First-principles data

Ge4SSe2Te [C2/m]
functional: PET-OMAD-S (machine-learned potential)
K0: 62 GPa

CoCuAl [I4mm], -3.6% uniaxial strain along [110]
functional: DFT-r2SCAN
avg. transverse strain εT: 1.312 %